Calculated properties

RbAgNi2F6 (rubidium silver nickel fluoride) (R32, no. 155) / r2SCAN meta-GGA / net spin moment: 0.00 μ_B/atom
potassium tetrabromomercurate (Fd-3m, no. 227) / r2SCAN meta-GGA / net spin moment: 0.00 μ_B/atom